Calculated properties

Nb2Ta4HfC7 in C2/m
functional: HSE06
D(E) averaged from about 0.4 eV below to about 0.4 eV above EF: 0.253 states/eV per atom

Bi2PdSrO6 in R3, substitutional Cu impurity at the Pd site, 1 in 4
functional: MACE-MPA-0 (machine-learned potential)
substitution energy: 0.05 eV

In2Ga3N3As2 in Cm, (010) surface, 3.6 Å film
functional: r2SCAN+D3(BJ)-ATM
surface energy per unit area: 0.59 J/m2

Ni5Pd4Co7 in Pmm2
functional: WC
D(E) averaged from about 0.4 eV below to about 0.4 eV above EF: 1.176 states/eV per atom
degree of spin polarisation around EF: -69.60 %
maximum site-projected spin moment: 1.887 μB